First-principles data

With DFT (PBE), we obtain for rhombohedral BiFeO3 (R3c) (at 2 GPa) a computed lowest direct bandgap of 1.103 eV.